Simulation summary

[r²SCAN] Sc3Ru3GaGe2 (space group P-62m): mean Sc Bader volume = 10.2 Å^3, mean Ru Bader volume = 20.5 Å^3, mean Ga Bader volume = 12.8 Å^3, mean Ge Bader volume = 19.9 Å^3
[r²SCAN with spin–orbit coupling] CsKHgO2 (space group I4mm): bandgap (r2SCAN, SOC included) = 2.44 eV
[r²SCAN] Nb3AuGa (space group P213): atomic volume = 17 Å^3/atom
[HSE06 with spin–orbit coupling] Sb2Te2S (space group R-3m): smallest principal electron effective mass = 0.056 mₑ, electron effective mass along the heaviest direction = 0.18 mₑ, conduction-band density-of-states effective mass = 0.064 mₑ, conduction-band effective DOS at 300 K = 4.1e+17 cm⁻³, effective mass of a hole (m*_h) = 0.10 mₑ, smallest principal hole effective mass = 0.092 mₑ
[r²SCAN] NaCuPaS3 (space group Cmcm): magnitude of m_s(Pa) with SOC = 0.84 μ_B
[r²SCAN] Zr3Rh2IrGa3 (space group P-62m): average QTAIM charge of Zr = 1.65 e, average QTAIM charge of Rh = -1.66 e, average QTAIM charge of Ir = -1.60 e, average QTAIM charge of Ga = -0.01 e
[r²SCAN] Mg2Pt2In (space group C2/c): optical reflectivity R at 450 nm = 51 %, optical reflectivity R at 550 nm = 52 %, optical reflectivity R at 633 nm = 54 %, optical reflectivity R at 650 nm = 55 %
[r²SCAN+rVV10] C4H14F6N2O6P2U2 (space group P21/c): average QTAIM charge of F = -0.76 e
[r²SCAN+rVV10] CaThBr6 (space group C2/m): E_form = -2.0 eV/atom
[r²SCAN+U] BaDy2CoO5 (space group Pnma): E_form = -3.2 eV/atom
[r²SCAN+rVV10] RbYSnS3 (space group Pnma): convex hull distance ΔE_hull = 40 meV atom⁻¹, crystal binding energy relative to isolated atoms = 4.57 eV/atom, crystal density = 3.63 g/cc, formation enthalpy with spin-orbit coupling = -1.586 eV/atom
[r²SCAN] LaFeGeSi (space group P21/m): shear modulus of elasticity = 56.2 GPa, Young's modulus E = 139 GPa, lateral contraction ratio ν = 0.24, crystal density = 6.43 g/cc, hydrostatic bulk modulus = 87.5 GPa, A_U = 0.42
[r²SCAN] La2Au4Al3Ge (space group P-4m2): g(E_F) = 0.51 per eV per atom
[r²SCAN] Zr2TiNi4P4 (space group Pm): CIE 1976 lightness = 76, a* (CIELAB colour) = -1, CIELAB yellow-blue coordinate b* = 4, chroma C* = 4
[r²SCAN+rVV10] CH5N3 (space group P212121): nearest-neighbour H–N distance = 1.02 Å, nearest-neighbour C–N distance = 1.19 Å
[r²SCAN] Ni3Rh2 (space group Immm): intraband plasma frequency = 6.03 eV, root-mean-square Fermi velocity = 4.22 ×10⁵ m/s, ρ_0 × λ = 6.75 ×10⁻¹⁶ Ω m², lowest plasma frequency ω_p = 4.97 eV, maximum plasma energy ħω_p = 6.97 eV, resistivity × MFP along the best axis = 5.15 ×10⁻¹⁶ Ω m²
[HSE06] NaInSn2Br6 (space group P1): calculated smallest direct band-gap energy E_g,dir = 3.25 eV, calculated band gap with SOC = 3.09 eV, calculated SOC-corrected minimum direct gap = 3.20 eV
[r²SCAN] Mg4Au2Ga3 (space group P-1): atomic volume = 19 Å^3/atom
[r²SCAN] Sc3Cu4Ge2Si2 (space group Immm): CIE 1976 lightness = 77, a* (CIELAB colour) = -1, CIELAB yellow-blue coordinate b* = 2, chroma C* = 2
[r²SCAN] TiCrMnIr (space group F-43m): saturation magnetisation μ_0M_s = 0.41 T, DOS spin polarization at E_F = -88 %
[r²SCAN] La3Co3Zn (space group Cmcm): La 5d PDOS at E_F (states/eV/La atom) = 0.69, La 4f PDOS at E_F (states/eV/La atom) = 0.089, Co 3d PDOS at E_F (states/eV/Co atom) = 0.48, Zn 3d PDOS at E_F (states/eV/Zn atom) = 0.011
[r²SCAN] La2Co4InGe3 (space group P-4m2): Weiss temperature = -434 K
[r²SCAN] Y3RuIr2 (space group P-3m1): wavelength of the dip in R(λ) = 430 nm, reflectance at the dip minimum = 32 %
[r²SCAN] La2PtAg (space group P21/m): La 5d PDOS at E_F (states/eV/La atom) = 1.17, La 4f PDOS at E_F (states/eV/La atom) = 0.12, Pt 5d PDOS at E_F (states/eV/Pt atom) = 0.13, Ag 4d PDOS at E_F (states/eV/Ag atom) = 0.039